First-principles data

Within ωB97M-V//r2SCAN+rVV10, an inhibitor layer of isopropanol (bound by iPrOH + OH* → C3H7O* + H2O) on methylated amorphous SiO2 (a model of SiOCH), with 2.8 Si-CH3 and 1.4 OH per nm² (1.45 nm² cell) (remark: r2SCAN+rVV10 missed its lab check on layers' densities and losses; another form might fill its gaps; one patch of a glass that a learned potential made; the slab may have a lower form; this layer may not form) is found to have a stepwise reaction energy per added molecule for a coverage increase from 0 to 0.7 molecules/nm² of -0.33 eV and a stepwise reaction energy per added molecule for a coverage increase from 0.7 to 1.4 molecules/nm² of 0.89 eV. Within ωB97X-D3(BJ), the reaction of Rh(CH2CHCH2)(CO)2 with CH3OH to form Rh(CH3O)(CO)2 and CH3CHCH2 in the gas phase is found to have a distance between the Rh and C atoms of the reacting bond in the first reactant of 2.17 Å, a BO_Mayer(Rh–C) of the reacting bond in reactant 1 of 1.51, a Hirshfeld partial charge on the Rh atom of the first reactant of 0.16 e, a H–O interatomic distance for the bond undergoing reaction in the second reactant of 0.96 Å and a Mayer bond order of the reacting H-O bond in the second reactant of 0.98.